Computed values

Q: What does optB88-vdW give for the In_{V} defect (site 1 of 2) in V4GaSiN2 (P-6m2, hexagonal) (site fraction 1/16)?
A: The average DOS within approximately ±0.4 eV of the Fermi level is 0.737 states/eV per atom.

Q: What does vdW-DF give for Cd substituting for Sn in PdAuSn4 (P4/mmm) (25% Cd)?
A: The average DOS within approximately ±0.4 eV of the Fermi level is 0.425 states/eV per atom.